{"formula": "MgSnO3", "case": "(0001) film, about 10 Å thick, with Cd for the outermost Mg", "xc": "PBE", "theoretical E_g [eV]": 2.10}
{"formula": "TaSiC2", "sg": "R3m, no. 160", "case": "Ga-for-Si substitution (GaSi), 1 in every 16 substituted", "xc": "PBEsol", "DOS within ~0.4 eV of E_F [states/eV per atom]": 0.334}